transition-state theory on rev-vdW-DF2//r2SCAN+rVV10 predicts that the etch step (*O)2SiCl2 + HCl(g) → (*O)SiCl3 + *OH (HCl breaking the Si-O back bond; once the site has reacted with 1 HCl) on α-cristobalite SiO2(101) slab terminated by 4.9 single Si–OH groups per nm² of surface (simulation cell of 1.63 nm²) (remark: r2SCAN+rVV10 missed its lab check on barriers) has a log10 of the rate of crossing the barrier in s⁻¹ (from the gas at 1 Torr, per free site, 25 °C) of -20.7, a log10 of the rate of crossing the barrier in s⁻¹ (from the gas at 1 Torr, per free site, 250 °C) of -11.0, a log10 of the rate of crossing the barrier in s⁻¹ (from the gas at 1 Torr, per free site, 600 °C) of -5.8, a log10 of the rate constant of crossing the barrier in s⁻¹ (from the adsorbed state, 25 °C) of -17.0, a log10 of the rate constant of crossing the barrier in s⁻¹ (from the adsorbed state, 250 °C) of -4.5 and a log10 of the rate constant of crossing the barrier in s⁻¹ (from the adsorbed state, 600 °C) of 2.0.